Formula	Space group	Theory	Result
Ga4GeSb2Te	I-42m	TASK	electron effective mass 0.05 mₑ
Na3TiCo2O6	C2/m	LDA+U	net spin moment 0.6 μB per atom